intermetallic Rh5Sn3 (space group Cmmm)
functional: DFT (r2SCAN)
formation energy: -0.4 eV per atom

CrP5O15 (space group Pc)
functional: r2SCAN+U+rVV10
formation energy: -2.1 eV per atom

rubidium plutonium iodide RbPuI6 (space group C2/m)
functional: r2SCAN+rVV10
formation energy: -1.0 eV per atom

K2Ag2TiTe4 (space group C222)
functional: r2SCAN+rVV10
formation energy: -0.8 eV per atom